When an O atom (bonded to 1 In, 2 Ga and 1 Zn; 3.85 Å from the defect) at an O vacancy (charge +2; the missing O was bonded to 1 In and 2 Ga; nearest metals In at 2.3 Å, Ga at 2.5 Å, Zn at 2.9 Å, Ga at 3.1 Å and Ga at 3.5 Å) in amorphous InGaZnO4 with a low mass density of 5.53 g cm⁻³ is calculated with LAK on r²SCAN geometries (remark: such values missed their lab check; a learned potential made the glass), the ¹⁷O quadrupole coupling C_Q (eQV_zz/h) is 2.32 MHz.